α-PbO2-type TiO2 with 1 Be for Ti and 2 Ta for Ti in 16 formula units, lowest arrangement found, stress-free | HSE06 on r²SCAN+rVV10 geometries (remark: the same calculation in r2SCAN+rVV10 missed its lab check; the rutile cell is partly reconstructed; the rutile cell can't hold a distortion that may lower it; the α-PbO2-type cell is partly reconstructed; these methods wrongly put other TiO2 phases below rutile; the α-PbO2-type cell's phonons weren't tested) | total-energy difference (this phase minus rutile) 12.8 meV per formula unit
β-Ga2O3 (C2/m), Cu migration by the interstitial mechanism, path: the lowest for long-range travel along one line, charge +2 | PBEsol (remark: a rival form or path lies close; the supercell may bias an open shell's anisotropy; not checked against measurements) | minimum eigenvalue of ΔPij = Pij(saddle) − ⟨Pij(ground state)⟩, averaged over orientations, P being the elastic dipole tensor (positive for expansion) -10.5 eV | intermediate principal value of the saddle-point elastic dipole tensor relative to the orientation-averaged ground state (positive = expansive) 2.5 eV | largest principal value of the saddle-point elastic dipole tensor relative to the orientationally averaged ground-state dipole tensor (positive for lattice expansion) 2.9 eV
acac* → CH₃C(O)CHC(CH₂)O* + H* on the Cu(111) surface, acac: acetylacetonate | rev-vdW-DF2 (remark: not checked against measurements) | surface reaction energy ΔE, each adsorbate in its own cell 0.44 eV
non-crystalline InGaZnO₄, O atom (neighbours Ga at 1.83 Å (which has 4 O), Ga at 1.90 Å (3 O), In at 2.27 Å (6 O); 4.88 Å from the defect) at an O vacancy holding one H (charge 0; as H on metal; the missing O was bonded to 2 Ga and 1 Zn; nearest metals Ga at 1.9 Å, Zn at 2.5 Å, Ga at 2.9 Å, Ga at 3.0 Å and In at 3.6 Å) | r2SCAN (remark: not checked against measurements; a learned potential made the glass; this form is never the stable one in HSE06) | one-third of the trace of the ¹⁷O hyperfine tensor -26.7 MHz | ¹⁷O hyperfine tensor eigenvalue closest to zero -14.7 MHz | ¹⁷O hyperfine tensor eigenvalue of second-largest magnitude -14.9 MHz | principal ¹⁷O HFCC (largest in magnitude) -50.6 MHz
charge-compensated Lu-doped tetragonal ZrO₂ (P42/nmc) with Lu on 6.25% of cation sites and vacancies on 1.56% of O sites, epitaxially strained to the (111) plane of the polar phase at 0% biaxial strain, in its own lowest-energy orientation, single Zr₃₀Lu₂O₆₃ SQS | r²SCAN+rVV10 | average dynamical charge of Lu, Born (transverse) 3.96 e | average dynamical charge of Zr, Born (transverse) 5.41 e | average dynamical charge of O, Born (transverse) -2.70 e
Al2 Cu1 (I4/mcm, no. 140), S interstitial migration, highest TS for [001] diffusion, S coordination: 5 Al + 4 Cu | r2SCAN | lower vibrational energy ħω of S perpendicular to the migration path (host atoms fixed) 34 meV | vibrational quantum of S for the higher of two modes orthogonal to the reaction coordinate (rigid host) 35 meV
bare NiSi(010), in the setting Pnma, whose b is the shortest axis, surface Si atom (bonded to 4 Ni, and to C of the adsorbate; 0.1 Å above the adsorbate-free surface's top heavy atom) beside intact adsorbed CF2, coverage 0.89 per nm² | r²SCAN+rVV10 (remark: the thin slab distorts; the surface is metastable, as it has a lower form; at best metastable, as a reacted form is lower; a bond of the surface opens) | d_min(Si–Ni) 2.31 Å | maximum bond distance r_max(Si–Ni) 2.36 Å | Si–C bond length to the adsorbate 1.99 Å
Mo1 Si2 (I4/mmm, no. 139), free-standing (110) nanofilm (thickness 0.68 nm), 3 atomic layers thick, top surface covered by an ordered hydrogen overlayer at 5.6 atoms nm⁻², T = 300 K, current ∥ [11̄1̄], from atomic-sphere projections | r2SCAN | ballistic conductance fraction on the H adatoms 0.6 % | layer-resolved ballistic conductance fraction (layer 1 from the top, mixed Mo–Si plane) 55.4 % | layer-resolved ballistic conductance fraction (layer 2 from the top, mixed Mo–Si plane) 5.3 % | layer-resolved ballistic conductance fraction (layer 3 from the top, mixed Mo–Si plane) 38.6 %
cyclo[C(C)CHCHCHCH](ads) on Ru(0001) | optB88-vdW//rev-vdW-DF2 (remark: the same calculation in rev-vdW-DF2 missed its lab check) | formation energy relative to CH₄(g) and H₂(g) 5.36 eV
amorphous phase of In-Ga-Zn-O with 1:2:1 cation stoichiometry, O atom (bonded to 2 Ga and 1 Zn at 1.81 to 2.00 Å), sample 1, generated by quenching, no defect introduced | r2SCAN (remark: such values missed their lab check; a learned potential made the glass) | ¹⁷O quadrupole coupling constant (C_Q) 6.02 MHz | asymmetry parameter of the nuclear quadrupole interaction 0.49
low quartz (SiO₂), pair made of Al substituting for Si and S substituting for O, net charge +1 e | r2SCAN | Bader charge of one O atom 1.1 Å from the defect center -1.38 e | Bader charge of one O atom 1.9 Å from the defect center -1.60 e | Bader charge of one O atom 2.1 Å from the defect center -1.60 e | Bader charge of one Si atom 2.8 Å from the defect center 3.22 e | Bader charge of one Si atom 3.0 Å from the defect center 3.10 e | Bader charge of one Si atom 3.1 Å from the defect center 3.22 e
tetragonal (P42/nmc) ZrO2 with La on 12.5% of the cation sites and compensating vacancies on 3.12% of the O sites, with the dopants clustered on neighbouring sites, Zr₂₈La₄O₆₂ periodic cell, no epitaxial constraint, relaxed lattice | r2SCAN (remark: the same calculation in r2SCAN+rVV10 missed its lab check; the polar phase is strongly distorted; the tetragonal cell is distorted, and is tetragonal only on average) | energy referenced to the polar Pca21 structure -30.4 meV per formula unit
tetragonal (P42/nmc) HfO2 with La on 12.5% of the cation sites and W on 6.25% of the cation sites, stress-free, one quasi-random Hf26La4W2O64 cell | r²SCAN+rVV10 (remark: this method missed its lab check; the tetragonal cell is distorted, and is tetragonal only on average) | energy referenced to the polar Pca21 structure -17.0 meV per formula unit
tetragonal (P42/nmc) ZrO2 with Ba on 3.12% of the cation sites and compensating vacancies on 1.56% of the O sites, clamped to the polar phase's (111) plane at +2% biaxial strain, in its own lowest orientation, one quasi-random Zr31BaO63 cell | LDA (remark: the same calculation in r2SCAN+rVV10 missed its lab check; the tetragonal cell is distorted, and is tetragonal only on average) | relative energy with respect to the ferroelectric Pca2_1 film -2.2 meV per formula unit
Si₀.₅Ge₀.₅(100)-(2×1):H (1 H per dimer atom), reaction Si-H* + Ge2H6 → Si-GeH2(GeH3)* + H2, 1.22 nm² supercell | r²SCAN+rVV10 (remark: one random arrangement of the alloy) | H-H separation at the saddle point (bond formed in the reaction) 0.81 Å | dTS(Ge–Si) of the bond formed in the reaction 3.80 Å | dTS(Si–H) of the bond cleaved in the reaction 2.24 Å | dTS(Ge–H) of the bond cleaved in the reaction 2.15 Å | lower limit on the imaginary-mode wavenumber at the TS 362 cm-1
dimer-reconstructed Si(100)-(2×1) surface with each dimer atom capped by one F, etch step (*Si)2(*SiF)Si• + CH3F(g) → (*Si)2(*SiF)SiF + CH3(g) (the dangling bond taking F from CH3F), 1.18 nm² surface cell | r²SCAN+rVV10 (remark: a structure isn't fully relaxed; its electronic state is in doubt) | ZPE correction to Ea (from the adsorbed state) -0.07 eV | zero-point energy correction to the transition-state energy, relative to the separated reactants -0.03 eV
self-trapped-hole peroxide state (q = +2) in a-In-Ga-Zn-O with In:Ga:Zn = 1:4:1, within a few Å of an O site at EV, initially d(O–Ga) = 1.82, 1.91 Å and d(O–In) = 2.10 Å | HSE06 (relaxed in HSE06) (remark: a learned potential made the glass; not checked against measurements, and a related check on crystals missed; one site in one model; includes a lasting rearrangement of the glass) | defect correlation energy U_eff -0.97 eV
atomic N adsorbed on Mo(321) | optB88-vdW//rev-vdW-DF2 (remark: the same calculation in rev-vdW-DF2 missed its lab check) | formation energy relative to NH₃(g) and H₂(g) -0.89 eV
the aqueous cleavage of the Si-N bond of Si(NH2)3-N(SiH3)2 (a cluster model of silicon nitride) by water (helped by HF), 3 further explicit waters, etchant at 1 mol/L, associative path | ωB97M-V/SMD//B3LYP-D4 (remark: this method missed its lab check) | Gibbs energy of the third reaction intermediate (adduct) minus the summed Gibbs energies of the individual reactants at 25 °C -64.5 kJ mol⁻¹ | Gibbs free energy of TS4 (Si–O bond formation) relative to the separated reactants at 25 °C 12.1 kJ mol⁻¹ | G_rel of the 4th intermediate (adduct, 25 °C, separated reactants as reference) -7.0 kJ mol⁻¹ | G_rel of the fifth TS (2 H transfers) at 25 °C, referenced to the free reactants 2.4 kJ mol⁻¹ | relative free energy ΔG of the adduct IM5 at 25 °C (separated reactants taken as zero) -75.9 kJ mol⁻¹ | Gibbs energy of the sixth transition state relative to the separated reactants (2 H transfers, 25 °C) 15.8 kJ/mol
the gas-phase dissociative electron attachment e⁻ + n-C3F7 → C2F4⁻ + CF3, parent molecule: heptafluoropropyl radical | r²SCAN-D4//ωB97X-D3(BJ) (remark: not checked against measurements) | minimum energy thermochemically required for the reaction at 0 K 1.67 eV
the gas-phase reaction Al(N(CH3)2)2(hfac) → AlH(N(CH3)2)(hfac) + CH3NCH2, hfac: hexafluoroacetylacetonate | transition-state theory on ωB97M(2)//PBE0-D3(BJ) with Lindemann falloff (remark: the same calculation in ωB97M-V missed its lab check on main-group rates) | log10 k(T, p) in s⁻¹ for T = 300 °C, p = 100 Pa, bath gas N₂ -7.6
Al3 Zr1 (I4/mmm, no. 139), (112) slab, outer planes as cut: AlZr/Al2/AlZr/Al2 at depths of 0.0/0.7/1.4/2.1 Å, axes: 4.0 × 4.0 × 17.3 Å | r²SCAN+rVV10//rev-vdW-DF2 (remark: not checked against measurements) | surface energy σ (at mid-range chemical potentials) 2.13 J/m²
single H2O inserted into amorphous In-Ga-Zn oxide (2:3:1 cation ratio) as an intact molecule or an OH pair, at a site beside a void where it rests at charge 0 as two hydroxyls, with O bonded to Ga at 1.85 Å, Ga at 2.09 Å, and O bonded to Ga at 1.91 Å, Zn at 2.09 Å | HSE06 (remark: a learned potential made the glass; not checked against measurements, and a related check on crystals missed; one site in one model) | dissociation energy ΔE_diss (intact molecule → two hydroxyls) -0.59 eV
free-standing defect-free h-BN monolayer with one Au adatom, at 6% biaxial tensile strain | HSE06+rVV10 on r²SCAN+rVV10 geometries (remark: the same calculation in r2SCAN+rVV10 missed its lab check) | binding energy at the most stable site, relative to the free atom (positive = bound) 0.43 eV | saddle-point energy for passing through, measured from the free-atom limit 5.23 eV
perovskite SrTiO3 with 2 Ga for Ti and 1 O vacancy in 8 formula units, lowest arrangement found, stress-free, space group Pmm2, pseudocubic axes a ≤ b ≤ c | PBEsol on r²SCAN+rVV10 geometries (remark: this method missed its lab check; its symmetry isn't settled) | high-frequency dielectric constant along a 5.69 | high-frequency dielectric constant along b 5.69 | clamped-ion dielectric constant in the c direction 5.65
SF₆ on NH-terminated TiN(111), with 1 ML NH in the next-layer N sites, coverage 1.08 per nm², reacted: split into SF4 (unbound) and 2 × F (on Ti), 2 S-F bonds opened | r²SCAN+rVV10 (remark: not checked against measurements; an idealized termination; other products may be lower) | reactive chemisorption energy, gas-phase reference (negative = exothermic) -3.07 eV
OH-terminated amorphous HfO₂ (6.7 OH nm⁻²), C atom (bonded to 3 H and Al; C-Al 1.96 Å) of intact adsorbed AlMe2Cl, surface concentration Γ = 0.84 nm⁻² | PBEsol ΔSCF on r²SCAN+rVV10 geometries (remark: its lab check passed, but had no case like this; one small patch, and a learned potential made the glass) | binding energy Eb of the carbon 1s level with respect to the vacuum level of the surface without adsorbates (calibrated to one measured line) 287.58 eV
T-phase (P4mm) BaTiO₃ (001) layer between two grounded Al (001) contacts, 16 cation planes thick, ending in TiO2 below and BaO above, fcc Al strained to fit the film, abrupt single-domain model, polarized toward the top interface, polarity named as it started | RPBE on r²SCAN+rVV10 geometries (remark: the same calculation in HSE06 missed its lab check; the film lost most of its polarization as it relaxed; an electrode reconstructed; carriers spilled into the film in r2SCAN+rVV10, so barriers and fields reflect a pinned band edge, not the interface; rough, as the potential in the film isn't linear) | electron Schottky barrier height with polarization pointing away from the interface -0.21 eV | n-type Schottky barrier with polarisation pointing towards the interface -0.59 eV | depth of the valence-band maximum below the electrode Fermi level (P away from the interface) 2.04 eV | p-type SBH (polarization into the interface) 2.42 eV
Al3 Sc1 (Pm3̄m, no. 221), free-standing (100) nanofilm (thickness 1.02 nm), conduction along [010] at 300 K, ordered array of 6 hydrogen adatoms per nm² on the upper face of 5 atomic layers ending in aluminum on both sides | RPBE on rescaled r²SCAN geometries (remark: not checked against measurements) | ballistic Landauer conductance per width 7.89 G₀/nm | area-specific ballistic conductance G_bal/A 0.591 ×10¹⁵ S/m² | ratio of ballistic conductance per cross-sectional area to that of the bulk 1.03 | electrical conductivity normalized to the bulk value for the same constant relaxation time 0.784 | G_bal/G_bal,clean along the same crystal direction 1.10
gas-phase dissociation HfCl3(OMe)⁺ → HfCl3⁺ + OCH3 | ωB97M-V//ωB97X-D3(BJ) (remark: not checked against measurements) | 0 K dissociation energy 2.50 eV
gas-phase reaction GeCl3(NHiPr) → GeCl3 + NHiPr | a collision-limit estimate on ωB97M(2)//PBE0-D3(BJ) (remark: not checked against measurements) | log10 of the upper limit to the high-pressure-limit rate constant (s⁻¹) at 200 °C -17.8 | log10 of the upper limit to the high-pressure-limit rate constant (s⁻¹) at 300 °C -11.2 | log10 of the upper limit to the high-pressure-limit rate constant (s⁻¹) at 400 °C -6.5
gaseous AlFBr, name: bromofluoroaluminium | ωB97X-D3(BJ) | aluminum–fluorine distance 1.654 Å | aluminum–bromine distance 2.256 Å | θ(Br–Al–F) 119 degrees